Simulation summary

r²SCAN on r²SCAN+rVV10 geometries run on amorphous La2Si2O7, reaction Si-O + NH3 → Si-NH2 + H-O of one molecule with one Si-O bond, at one 1.63 Å bond picked for a low transition state, with the attacked Si bonded to 4 O, and the leaving O to 1 Si and 2 La at angles of 100° and 130° to the bond (remark: barely checked against measurements; a learned potential made the glass; other bonds change too; probably about 0.2 eV too low, to judge by coupled cluster on molecules; the search is unsure in glasses with a metal; the highest of 3 saddles; includes the molecule's move from another atom, where it may react more easily) finished: activation energy relative to the molecule's lowest-energy state next to the bond = 0.94 eV
DFT-PBEsol run on otherwise hydrogen-terminated Si(110) surface, band of the rock of CH3 bonded to Si (mixed with the wag of SiH2 bonded to C and Ge; 2 modes per cell) at the reacting site after the step SiH3CH3(g) → SiH2CH3* + H* (at two bonded surface atoms (bare Ge and bare Ge)), 1.3 nm² supercell (remark: not checked against measurements; the product may have lower forms; rough, from few k-points) finished: absolute IR intensity A per cell (E ∥ surface, both directions summed) = 160 km/mol
rev-vdW-DF2//r²SCAN+rVV10 run on initially bare α-Al2O3(1-102), after replacing 1.6 O per nm² by S, surface unit cell of 1.22 nm² finished: vacuum level shift relative to the unmodified surface, referenced to the electrostatic potential deep in the slab = 0.67 eV
r²SCAN on HSE06 geometries run on wurtzite AlN [P63mc], Ge on Al's site next to O on N's site, charge -1, spin 1/2, about C1 symmetry, nucleus: Al with 4 N at 1.85 to 1.90 Å, 3.14 Å from the atom with the most spin (remark: this charge is never the stable one; the isotropic part lacks core polarization) finished: ²⁷Al Fermi contact coupling A_iso = 18.9 MHz, ²⁷Al dipolar hyperfine coupling b (A_∥ = a_iso + 2b) = 0.86 MHz
PBEsol on HSE06 geometries run on zircon-type ZrSiO₄, La–H defect pair (La_Zr–Hᵢ), charge +2, spin 1, about C1 symmetry, nucleus: Si with 4 O at 1.60 to 1.64 Å, 1.64 Å from the atom with the most spin (remark: the defect's images may have set the spin's place) finished: ∫(ρ↑ − ρ↓) dV over the atom's Voronoi cell = -0.009 electrons
DFT-HSE06 run on beta-Ga2O3 [C2/m], Mo on Ga's site, charge +2, spin 1/2, on the Ga site with 6 O at a mean 2.00 Å, about Cs symmetry finished: total spin population on the Ga atoms = 0.04 electrons, total spin population on the Mo atoms = 0.82 electrons, total spin population on the O atoms = 0.14 electrons
HISS run on gallium arsenide (GaAs), Sn–vacancy defect pair (Sn_Ga–V_Ga), total magnetization (μB): 2 for q = 0, 1 for q = -1 (remark: such values missed their lab check) finished: E_rel (q = 0, from the q = -1 geometry) = 0.21 eV, electron–phonon coupling strength (Huang–Rhys factor) in charge state 0, from the geometry of charge state -1 = 17, ħω_eff, charge state q = 0, along the 0/-1 configuration coordinate = 12 meV, E_rel (q = -1, from the q = 0 geometry) = 0.30 eV, electron–phonon coupling strength (Huang–Rhys factor) in charge state -1, from the geometry of charge state 0 = 21, ħω_eff, charge state q = -1, along the 0/-1 configuration coordinate = 14 meV
a mean-field microkinetic model on rev-vdW-DF2 (worse than guessing on published processes) run on Pt(acac)2/purge/O₂/purge/NH₃/purge recipe for thermal ALD of Pt on Pt(111), doses: 10 Pa for 2 s then 100 Pa for 10 s then 100 Pa for 10 s, with 5 s purges, acac: acetylacetonate (remark: this model missed its lab check; the model has no sink for the precursor's carbon, so any that stays limits growth; the precursor may go on decomposing, so the real window may end far lower; the film may be impure) finished: ALD window start temperature (temperature scan 50 to 400 °C) = 225 °C
HSE06-D3(BJ)//r²SCAN+rVV10 run on siloxane-terminated α-quartz SiO₂(0001), bare, etch step (*O)SiF3 + HF(g) → *OH + SiF4(g) (HF breaking the last Si-O back bond; once the site has reacted with 3 HF), 1.44 nm² supercell (remark: r2SCAN+rVV10 missed its lab check on barriers) finished: E_act (adsorbed reactants → TS) = 1.01 eV, barrier height relative to the separated reactants = 0.80 eV, reverse barrier height measured from the adsorbed product state = 1.22 eV, overall energy barrier (largest increase from any state to a subsequent one, including desorption) = 1.01 eV
harmonic transition-state theory on rev-vdW-DF2 run on reaction Al(hfac)I* → Al(hfac)* + I* on Al/Cu-terminated θ-CuAl2(101), hfac: hexafluoroacetylacetonate (remark: this method missed its lab check on barriers) finished: log₁₀ of the forward rate constant k_f (s⁻¹) at 200 °C = 9.5, log₁₀ of the forward rate constant k_f (s⁻¹) at 300 °C = 10.1, log₁₀ of the forward rate constant k_f (s⁻¹) at 400 °C = 10.5, log10 of the reverse reaction rate per site in s⁻¹ at unit coverages and 300 °C = 10.7
r²SCAN on r²SCAN+rVV10 geometries run on bare β-Si3N4(0001), Al atom (bonded to O and 2 C, and to N of the surface) of intact adsorbed AlMe2(OiPr), coverage 0.67 per nm² (remark: the surface is metastable, as it has a lower form; at best metastable, as a reacted form is lower) finished: ground-state Bader charge of Al = 2.35 e, Bader atomic charge q(Al) in the core-hole final state, hole charge counted = 2.52 e, number of electrons gained by the adsorbate on core-hole formation from Bader analysis, which overestimates the charge transfer = 0.31
LAK on r²SCAN geometries run on amorphous InGaZnO_x (In/Ga/Zn molar ratio 1/3/6), O atom (bonded to 1 Ga and 3 Zn; 3.80 Å from the defect) at an O vacancy (charge +2; the missing O was bonded to 1 Ga and 3 Zn; nearest metals Ga at 2.0 Å, Zn at 2.1 Å, Zn at 2.7 Å, Zn at 2.8 Å and Ga at 3.4 Å) (remark: such values missed their lab check; a learned potential made the glass; the sign means little, as η is near 1) finished: C_Q(¹⁷O) = -1.22 MHz
r²SCAN-D4//ωB97X-D3(BJ) run on gas-phase oxygen atom transfer (OAT) reaction of PtCl₂(CO)₂ with N₂O forming PtOCl₂(CO)₂ and N₂ (remark: the same calculation in ωB97M-V missed its lab check on activation energies; a lower saddle may exist; strong spin-orbit coupling is left out; a far lower saddle may exist) finished: transition-state enthalpy relative to the separated reactants at 298 K for the triplet pathway = 282.3 kJ mol⁻¹
HISS run on a Si dangling bond (backed by three Si) near the interface of HfSiO4 on Si(001), 0.5 Å into the Si from interface 2, the lower (001) face of Si against HfSiO4, total charge 0, reaction: Si-Cl + H2O → Si-OH + HCl (remark: one path at one site in one model; the climb out of an intermediate well exceeds this barrier; more than one step, with one saddle converged; not checked against measurements) finished: E_a,rev = 0.07 eV
harmonic transition-state theory on optB88-vdW//rev-vdW-DF2 run on the reaction IrF6* → IrF5* + F* on Ir(111) precovered with 21.3 B per nm², 1.03 nm² cell (remark: the same calculation in rev-vdW-DF2 missed its lab check on clean surfaces' barriers; the surface itself rearranges; an adsorbed state may be short-lived; the search may have missed a lower arrangement of the layer; may be too fast, as any rise to the separated fragments isn't counted) finished: log₁₀ of the forward rate constant k_f (s⁻¹) at 200 °C = 11.9, log₁₀ of the forward rate constant k_f (s⁻¹) at 300 °C = 12.0, log₁₀ of the forward rate constant k_f (s⁻¹) at 400 °C = 12.1
r²SCAN+rVV10 run on a 3-atom Co cluster on hydroxylated monoclinic HfO2(-111), with 2.3 terminal OH and 2.3 bridging OH per nm², unreacted with the surface (remark: this method missed its lab check; rests on an intact structure that is metastable against reacting with the surface) finished: energy change on going from the flat-lying to the heaped or upright form = 0.73 eV
binary-encounter-Bethe (BEB) theory on G0W0 levels//ωB97X-D3(BJ) run on gaseous GaH, name: gallium monohydride (remark: not checked against measurements) finished: total ionisation cross section σ_ion for 10 eV electrons = 0.440 Å², total ionisation cross section σ_ion for 12 eV electrons = 0.956 Å², total ionisation cross section σ_ion for 15 eV electrons = 1.67 Å², total ionisation cross section σ_ion for 20 eV electrons = 2.70 Å², total ionisation cross section σ_ion for 30 eV electrons = 3.74 Å², total ionisation cross section σ_ion for 50 eV electrons = 4.37 Å²
r²SCAN ΔSCF run on amorphous In-Ga oxide (In:Ga = 1:5), Ga atom (neighbours O at 1.82, 1.83, 1.83 and 1.84 Å; nearest metal Ga at 2.83 Å; 2.02 Å from the defect) at an O vacancy (charge +2; the missing O was bonded to 3 Ga; nearest metals Ga at 2.0 Å, Ga at 2.0 Å, Ga at 2.3 Å, Ga at 2.8 Å and Ga at 3.0 Å) (remark: not checked against measurements; a learned potential made the glass; without the cell's charged background, about 0.2 eV higher per unit of positive charge) finished: Ga 2p binding energy relative to the average for gallium in the defect-free film = 0.37 eV
ωB97M-V/SMD//B3LYP-D4 run on third transition state for cleavage of the Si–Ge bond in the SiGe cluster model Si(OH)F₂-GeH₃ by OH⁻ in aqueous solution, 3 further explicit waters, etchant at 1 mol/L, associative path; at this point: H transfer finished: partial charge on the central Si from IAO population analysis = 2.02 e, IAO partial charge of the leaving germanium atom = -0.14 e
rev-vdW-DF2 run on decomposition of adsorbed RhO(chd) to adsorbed RhO and adsorbed 1,3-cyclohexadiene on Rh(100), chd: 1,3-cyclohexadiene finished: stretched Rh-C bond length in the TS geometry (bond breaking) = 3.29 angstrom, absolute value of the transition-state imaginary frequency, frozen slab = 84 1/cm, q_ads(TS), net Bader charge = -0.66 e, ZPE difference between transition state and initial state = -0.01 eV
r²SCAN on HSE06 geometries run on gallium nitride (GaN), Cd–Ge defect pair (Cd_Ga–Ge_Ga), charge +1, spin 1/2, about C1 symmetry, nucleus: N with 3 Ga at 1.94 to 1.95 Å and 1 Cd at 2.27 Å, with the most spin (remark: in a test radical the isotropic part was over 25% off the all-electron value) finished: ¹⁴N Fermi contact hyperfine constant = 25.2 MHz, ¹⁴N anisotropic hyperfine constant b (A∥ = a + 2b) = 18.5 MHz
r²SCAN on HSE06 geometries run on zinc oxide (ZnO), Ag–Si defect pair (Ag_Zn–Si_Zn), charge +2, spin 1/2, about C1 symmetry, nucleus: Zn with 4 O at 1.96 to 2.02 Å, 2.95 Å from the atom with the most spin (remark: the isotropic part lacks core polarization) finished: isotropic hyperfine coupling constant of ⁶⁷Zn = -6.58 MHz, axial hyperfine parameter b(⁶⁷Zn) (where A∥ = a + 2b) = -1.22 MHz
HSE06 ΔSCF on r²SCAN+rVV10 geometries run on hydroxylated (111)-oriented slab of bixbyite In₂O₃ with 3.4 bridged OH groups per nm², C atom (in C12H33HfN4; bonded to 2 H, N and C; C-N 1.46 Å, C-C 1.52 Å; one of 2 alike) of reacted Hf(NEtMe)4 (turned into C12H33HfN4 (with H from the slab, on O)), at a coverage of 0.56/nm² (remark: not checked against measurements; other products may be lower) finished: C 1s core-level shift with respect to C bound to 2 H, N and C in gaseous TEMAH = -0.85 eV
rev-vdW-DF2 run on C2H5SH adsorbed on bare Nb(110), molecular adsorbate, areal density 0.81 nm⁻² (remark: at best metastable, as a reacted form is lower in r2SCAN+rVV10) finished: shortest bond from adsorbate S to surface Nb = 2.52 angstrom
LAK on r²SCAN geometries run on amorphous Ga-Zn oxide (Ga:Zn = 1:1), Zn atom (bonded to 3 O; to 4 O without the defect; 2.53 Å from the defect) at an O vacancy (charge 0; the missing O was bonded to 2 Ga and 1 Zn; nearest metals Ga at 1.5 Å, Ga at 1.7 Å, Zn at 2.5 Å, Ga at 3.5 Å and Ga at 3.8 Å) (remark: such values missed their lab check; a learned potential made the glass) finished: ⁶⁷Zn quadrupole coupling constant (C_Q) = 46.1 MHz
DD-PBE0 on HSE06 geometries run on ordered Hf₀.₅Zr₀.₅O₂ [Pc], Rh replacing Hf, polar orthorhombic phase, Hf and Zr in alternate (001) planes, charge +1, spin 1, about C1 symmetry, nucleus: Hf with 7 O at 2.02 to 2.40 Å, 3.43 Å from the atom with the most spin (remark: hardly checked against measurements for such a metal; the isotropic part lacks core polarization) finished: isotropic hyperfine coupling constant of ¹⁷⁷Hf = 3.36 MHz, ¹⁷⁷Hf dipolar HFC A_dip (A∥ = A_iso + 2A_dip) = 0.57 MHz
r²SCAN ΔSCF run on amorphous In-Ga-Zn oxide (In:Ga:Zn = 3:1:1), Zn atom (neighbours O at 1.85, 1.86, 2.06 and 2.41 Å; nearest metal In at 2.87 Å; 2.63 Å from the defect) at an O vacancy (charge +2; the missing O was bonded to 2 In and 2 Zn; nearest metals Zn at 2.2 Å, In at 2.5 Å, Zn at 2.6 Å, In at 2.7 Å and Zn at 3.6 Å) (remark: not checked against measurements; a learned potential made the glass; without the cell's charged background, about 0.2 eV higher per unit of positive charge) finished: Zn 2p binding energy relative to the average for zinc in the defect-free film = 0.89 eV
ωB97X-D3(BJ) run on gas-phase activation of GeH₄ by Rh(Me-amd)(CO)₂ to give the oxidative addition product RhH(Me-amd)(GeH₃)(CO)₂, Me-amd: N,N'-dimethylacetamidinate finished: net charge on the Rh atom in reactant 1 by Hirshfeld partitioning = 0.22 e, d(Ge–H) of the reacting bond in the second reactant = 1.53 angstrom, Mayer bond order of the reacting Ge-H bond in the second reactant = 0.96, Hirshfeld charge on Ge in the second reactant = 0.24 e
PBEsol on HSE06 geometries run on C [Fd-3m], Be on C's site next to a vacancy of C, charge -1, spin 1/2, about Cs symmetry, nucleus: C with 3 C at 1.50 to 1.51 Å, with the most spin finished: isotropic ¹³C hyperfine coupling constant = 176 MHz, dipolar ¹³C hyperfine coupling constant T (A∥ = a_iso + 2T) = 48.4 MHz, ∫(ρ↑ − ρ↓) dV over the atom's Voronoi cell = 0.448 electrons
HSE06 on r²SCAN geometries run on amorphous InGaZnO_x (In/Ga/Zn molar ratio 4/1/1), O atom (bonded to 3 In and 1 Ga; to 4 In and 1 Ga without the defect; 2.55 Å from the defect) at an O vacancy holding two H (charge +2; as one H on metal and a hydroxyl; the missing O was bonded to 3 In; nearest metals In at 2.1 Å, In at 2.1 Å, In at 2.2 Å, In at 3.0 Å and In at 3.5 Å) (remark: such values missed their lab check; a learned potential made the glass; the structure isn't a minimum in HSE06) finished: C_Q(¹⁷O) = 2.96 MHz
rev-vdW-DF2 with HSE06 band edges run on MgAl2O4 spinel [Fd-3m], Re on Al's site, with the pure elements as reservoirs (remark: not checked against measurements) finished: defect formation energy at mid-gap = 6.53 eV, stable charge state q at midgap E_F = 1 e
DD-PBE0 on HSE06 geometries run on hafnium silicate (HfSiO₄) [I4₁/amd], Sc replacing Hf, charge +1, spin 1, about C1 symmetry, nucleus: Hf with 8 O at 2.06 to 2.28 Å, 4.07 Å from the atom with the most spin (remark: a lower, rearranged state exists) finished: ∫(ρ↑ − ρ↓) dV over the atom's Voronoi cell = -0.013 electrons